wurtzite AlN [P63mc], N vacancy
functional: the study of a defect in DD-RSH-CAM (on r²SCAN's structures)
donor ionisation energy EC − ED calculated with DD-RSH-CAM: 1.57 eV
defect acceptor ionization energy EA − EV from DD-RSH-CAM: 5.41 eV
distance of the deepest charge transition level from the closer band edge, calculated with DD-RSH-CAM: 1.57 eV